Calculated properties

Calculations on Y-doped InP (F-43m, 6.25% of In sites substituted, 1.2×10²¹ cm⁻³) (periodically arranged neutral impurities, cell dimensions from r2SCAN+rVV10 for the undoped crystal, no spin-orbit interaction) with HSE06 on r2SCAN geometries (remark: not checked against measurements) yield a band center of the second-lowest Y d-derived conduction-band level relative to E_VBM of 4.78 eV, an E_min − E_VBM of the second-lowest Y d level in the conduction band of 4.70 eV, an E_top of the second-lowest Y d conduction-band level − E_VBM of 4.92 eV, an occupancy of the next-lowest Y d level in the conduction band of 0.0 % and an Y site projection of the second Y d-derived level from the bottom of those in the conduction band of 34 %.